| Formula | System | Method | Remark | Fermi level, counted upwards from the conduction band minimum, at which the ion takes two electrons and parts into a neutral O vacancy and a distant ion (charge +1) [eV] |
|---|---|---|---|---|
| Cl on O's site in amorphous InGaZnO4 of low density (4.75 g/cm³) | mean over sites | HSE06 | a learned potential made the glass; not checked against measurements; the sites that gave a value needn't be typical | -0.07 |